Calculated properties

| Crystal | Space group | Case | Method | Remark | Calculated electronic band gap [eV] | experimental value |
|---|---|---|---|---|---|---|
| TaMoRuCo4Rh | Amm2 | - | HSE06 hybrid DFT | - | 0.0 | - |
| Co1 Li2 Mg1 N2 | R3m, rhombohedral | - | HSE06 hybrid DFT | not the ground state | 1.4 | - |
| W4AlSe8 | F-43m | (001) surface, 5.1 Å film | HSE06 hybrid DFT | - | 0.0 | - |
| Po2 Rb3 Se2 Ta1(110) | Fmm2, orthorhombic | 21.2 Å film | r2SCAN meta-GGA | - | 1.8 | - |
| Co3 Ru1(11-20) | P-6m2, hexagonal | 7.7 Å film | optPBE-vdW | - | 0.0 | - |
| Ca4 S3 | R-3m, rhombohedral | - | HSEsol | - | 0.0 | - |
| HgZn4S4Se | Imm2 | (100) surface, 7.8 Å film | HSE06 hybrid DFT | - | 2.5 | - |
| Au1 Nb5(100) | Cmmm, orthorhombic | 9.2 Å film | DFT (PBEsol) | - | 0.0 | - |
| Ag9 Cu1 | P4/m, tetragonal | - | rev-vdW-DF2 | - | 0.0 | - |
| ordered In0.5GaAl0.5Se3(110) | C2/c, monoclinic | 8.4 Å film | HSE06 hybrid DFT | - | 2.2 | - |
| Ag1 Rb2 Se4 V1 | Fddd, orthorhombic | - | HISS | - | 2.2 | - |
| Ir2Co3 | I4/mmm | - | GAM | - | 0.0 | - |
| Br3 In1 Sn1(10-11) | R-3, rhombohedral | 12.8 Å film | HSE06 hybrid DFT | - | 2.5 | - |
| Ba2 Ca1 Sr6(100) | C2/m, monoclinic | 18.7 Å film | HSEsol | - | 0.0 | - |
| Co9 Ta2 W1(0001) | P-3m1, trigonal | 18.6 Å film | HSE06 hybrid DFT | - | 0.0 | - |
| Cd1 Pb5 Se6(010) | C2/m, monoclinic | 12.8 Å film | optPBE-vdW | - | 1.1 | - |
| Ag1 Pd4(10-11) | R-3m, rhombohedral | 7.1 Å film | r2SCAN+SOC | - | 0.0 | - |
| MnCO3 | P2/c | - | r2SCAN+rVV10 | not the ground state | 2.8 | - |
| Mg2LaInSi | I4mm | - | HSE06 hybrid DFT | - | 0.0 | - |
| Cl1 H1 Li2(11-20) | R-3m, rhombohedral | 5.0 Å film | HSE06@PBE | - | 4.4 | - |
| HgZn4SeTe4 | R3m | - | r2SCAN+SOC | doubtful: the gap is so narrow that the bands may be crossed or inverted | 0.1 | - |
| ordered Hf0.25Ti0.75Si(010) | Pmc2_1, orthorhombic | 10.1 Å film | HSE06 hybrid DFT | - | 0.0 | - |
| Ag1 Cl6 Cs1 Sn1(11-20) | P312, trigonal | 6.8 Å film | HSE06 hybrid DFT | - | 2.9 | - |
| Cu1 In1 Se3 Sr1(010) | P2_1/m, monoclinic | 4.0 Å film | r2SCAN+D3(BJ)-ATM | - | 1.9 | - |
| neptunium tribromide(0001) | P6_3/m, hexagonal | 8.7 Å film | DFT (PBEsol) | doubtful: the run may have ended in a false, metastable or unconverged electronic or spin state | 0.0 | - |
| orthorhombic copper germanium selenide(010) | - | 11.7 Å film | r2SCAN+D3(BJ) | - | 0.0 | bulk Cu2GeSe3 (Imm2): band gap = 0.78 eV (direct) |
| ordered PtSe0.5STe0.5 | P1, triclinic | - | HSE06+D3(BJ) | - | 0.0 | - |
| N1 V2 Zn1(10-10) | P6_3/mmc, hexagonal | 9.9 Å film | AM05 | - | 0.0 | - |
| In2AlAs2Sb | I-4m2 | (100) surface, 4.3 Å film | HSE06 hybrid DFT | - | 1.7 | - |
| ordered Sr0.5Ca0.5O(110) | P4/mmm, tetragonal | 12.4 Å film | HSE06 hybrid DFT | - | 3.7 | - |
| Co2 Sc2 Si1 | Immm, orthorhombic | - | HISS | - | 0.0 | - |
| Ca1 Cd1 P2 Sr1 | Cmc2_1, orthorhombic | - | HSE06 hybrid DFT | - | 1.8 | - |